| formula | case | method | remark | C 1s BE (vs. E$_{vac}$ of the adsorbate-free surface, one-point calibration to experiment) [eV] |
|---|---|---|---|---|
| clean, dimerized Si$_{0.5}$Ge$_{0.5}$(100) with p(2x2) dimer buckling | C atom (in C8H13Pt; bonded to 3 H and Pt; C-Pt 2.06 Å) of reacted Pt(MeCp)Me3 (split into C8H13Pt (on Ge and Si) and CH3 (on Si)), at a coverage of 0.82/nm² | r2SCAN ΔSCF on r2SCAN+rVV10 geometries | its lab check passed, but had no case like this; one random arrangement of the alloy; other products may be lower | 289.07 |